Computed values

Q: What does GGA-PBE give for geikielite (magnesium metatitanate) (#148) ((0001) plane strained biaxially by +1%) (remark: doubtful)?
A: The harmonic average of the effective mass of holes over crystal directions is 2.232 m_0.

Q: What does GGA-PBEsol give for rubidium trisulfide (#36)?
A: The harmonic average of the effective mass of holes over crystal directions is 2.573 m_0.